orthorhombic KSmF4 (space group Pnma, no. 62) by r2SCAN0 (remark: 4f levels left out) => calculated band-gap energy 10.84 eV
orthorhombic MoRe3Co2P3 (space group Amm2, no. 38), no spin by r²SCAN => average volume per atom 12.5 Å^3/atom
orthorhombic RbMnCrF6 (space group Imma, no. 74) by GGA-PBE => net magnetization 0.00 Bohr magnetons per atom
hexagonal Ho2Tl (space group P63/mmc, no. 194) by GGA-PBE => heat of formation -0.26 eV atom⁻¹
triclinic Mn7Cl12 (space group P1, no. 1) by r²SCAN => net magnetization 0.26 Bohr magnetons per atom
tetragonal LiFe2P2 (space group I4/mmm, no. 139) by GGA-PBE => net magnetization 0.00 Bohr magnetons per atom
orthorhombic CsMgFeF6 (space group Imma, no. 74) by r2SCAN+U => mass per unit volume 3.91 g/cm³
tetragonal K2BeC4 (space group I-42d, no. 122) by r²SCAN => mass per unit volume 1.81 g/cm³, energy relative to competing phases 229 meV/atom, energy of cohesion 5.00 eV atom⁻¹